Simulation summary

Q: What does RPBE//rev-vdW-DF2 give for OH adlayer on the Al-terminated Ni2Al3 (10-11) facet (1.21 nm² cell) (remark: not checked against measurements; the surface itself rearranges)?
A: The average formation energy per adsorbate at a coverage of 8.3 nm⁻², relative to gas-phase H2O and H2 is -1.25 eV and the average formation energy per adsorbate at a coverage of 12.4 nm⁻², relative to gas-phase H2O and H2 is -1.16 eV.

Task: estimate the rev-vdW-DF2 result for atomic O overlayer on θ-CuAl2(101), Al/Cu-terminated (1.41 nm² cell) (remark: not checked against measurements; lies above a mixture of thinner and denser layers in rev-vdW-DF2).
Answer: mean formation energy per adsorbate at 2.1 per nm², against O2(g) -4.16 eV and mean formation energy per adsorbate at 4.3 per nm², against O2(g) -4.10 eV

Task: estimate the RPBE//rev-vdW-DF2 result for rhodium (100) substrate carrying an adsorbed layer of atomic phosphorus (1.16 nm² cell) (remark: a forced packing, past saturation).
Answer: average formation energy per adsorbate at a coverage of 14.6 nm⁻², relative to gas-phase PH3 and H2 -0.87 eV and average formation energy per adsorbate at a coverage of 16.3 nm⁻², relative to gas-phase PH3 and H2 -0.66 eV

Q: What does RPBE//rev-vdW-DF2 give for an adlayer of C2H5 on Al-terminated D023-ZrAl3(110) (1.47 nm² cell) (remark: not checked against measurements; the surface itself rearranges; at best metastable in rev-vdW-DF2; may be far too high, as forms that rebuild the surface were set aside)?
A: The average formation energy per adsorbate at a coverage of 8.8 nm⁻², relative to gas-phase CH4 and H2 is 2.50 eV and the average formation energy per adsorbate at a coverage of 10.2 nm⁻², relative to gas-phase CH4 and H2 is 2.86 eV.

Q: What does optB88-vdW//rev-vdW-DF2 give for BH adsorbed on Ir(100) (1.19 nm² cell)?
A: The average formation energy per adsorbate at a coverage of 14.3 nm⁻², relative to gas-phase BH3 and H2 is -2.07 eV, the average formation energy per adsorbate at a coverage of 15.9 nm⁻², relative to gas-phase BH3 and H2 is -1.96 eV and the average formation energy per adsorbate at a coverage of 21.0 nm⁻², relative to gas-phase BH3 and H2 is -1.59 eV.

Task: estimate the RPBE//rev-vdW-DF2 result for an adlayer of NH2 on Al/Cu-terminated η2-CuAl(001) (axes b < c < a) (1.23 nm² cell) (remark: not checked against measurements; at best metastable in rev-vdW-DF2; may be far too high, as forms that rebuild the surface were set aside).
Answer: average formation energy per adsorbate at a coverage of 12.2 nm⁻², relative to gas-phase NH3 and H2 0.07 eV

Task: estimate the RPBE//rev-vdW-DF2 result for the (110) facet of RuAl, Al/Ru-terminated, with adsorbed CH3O (1.01 nm² cell) (remark: not checked against measurements; the surface itself rearranges).
Answer: average formation energy ΔE_form per adsorbed species at 9.9 adsorbates/nm², with gaseous CH4, H2O and H2 as references 1.51 eV, average formation energy ΔE_form per adsorbed species at 10.9 adsorbates/nm², with gaseous CH4, H2O and H2 as references 1.67 eV and average formation energy ΔE_form per adsorbed species at 11.8 adsorbates/nm², with gaseous CH4, H2O and H2 as references 1.84 eV

Task: estimate the RPBE//rev-vdW-DF2 result for an adlayer of CH3O on Co/Si-terminated CoSi2(110) (1.21 nm² cell) (remark: not checked against measurements; the surface itself rearranges; at best metastable in rev-vdW-DF2; may be far too high, as forms that rebuild the surface were set aside).
Answer: average formation energy ΔE_form per adsorbed species at 13.2 adsorbates/nm², with gaseous CH4, H2O and H2 as references 1.94 eV

Task: estimate the optB88-vdW//rev-vdW-DF2 result for CH3CH(CH2)CH3 adlayer on the Al-terminated NiAl (100) facet (1.0 nm² cell) (remark: not checked against measurements; a forced packing, past saturation).
Answer: average formation energy per adsorbate at a coverage of 6.0 nm⁻², relative to gas-phase CH4 and H2 2.29 eV, average formation energy per adsorbate at a coverage of 7.0 nm⁻², relative to gas-phase CH4 and H2 2.97 eV and average formation energy per adsorbate at a coverage of 8.0 nm⁻², relative to gas-phase CH4 and H2 4.12 eV